Compound & Symmetry & System & Functional & Remark & Result \\
\hline
monoclinic HfO2 & P21/c & Y on Hf's site next to interstitial Cu, charge -1, spin 1/2, about C1 symmetry, nucleus: O with 4 Hf at 2.10 to 2.32 Å and 1 Cu at 2.19 Å, 2.19 Å from the atom with the most spin & DD-PBE0 on HSE06 geometries & this charge is never the stable one & isotropic ¹⁷O HFCC -52.5 MHz; anisotropic ¹⁷O hyperfine coupling constant b (A∥ = a + 2b) -10.6 MHz; ¹⁷O quadrupolar coupling constant CQ 1.35 MHz; local spin population from Voronoi analysis 0.075 electrons \\
α-Al2O3 & - & Cl atom occupying an O lattice site adjacent to a F atom occupying an O lattice site, charge +1, spin 1/2, about C1 symmetry, nucleus: O with 4 Al at 1.87 to 1.99 Å, 3.9 Å from the atom with the most spin & DD-PBE0 on HSE06 geometries & this charge is never the stable one & isotropic ¹⁷O HFCC -33.6 MHz; anisotropic ¹⁷O hyperfine coupling constant b (A∥ = a + 2b) -2.44 MHz; local spin population from Voronoi analysis 0.022 electrons \\
ZrHfO4 & Pc & Cr atom occupying a Hf lattice site, polar orthorhombic phase, Hf and Zr in alternate (001) planes, charge +1, spin 1/2, about C1 symmetry, nucleus: O with 1 Cr at 1.61 Å, 1 Hf at 2.61 Å and 1 Zr at 2.70 Å, 1.61 Å from the atom with the most spin & r²SCAN on HSE06 geometries & may be spin-contaminated; in a test radical the isotropic part was over 25% off the all-electron value & isotropic ¹⁷O HFCC 18.3 MHz; anisotropic ¹⁷O hyperfine coupling constant b (A∥ = a + 2b) -8.38 MHz \\
monoclinic ZrO2 & P21/c & Pt atom occupying a Zr lattice site, charge +1, spin 1/2, about C1 symmetry, nucleus: O with 3 Zr at 2.03 to 2.18 Å, 3.01 Å from the atom with the most spin & DD-PBE0 on HSE06 geometries & - & isotropic ¹⁷O HFCC -2.17 MHz; anisotropic ¹⁷O hyperfine coupling constant b (A∥ = a + 2b) -2.83 MHz; ¹⁷O quadrupolar coupling constant CQ -0.89 MHz; local spin population from Voronoi analysis 0.015 electrons \\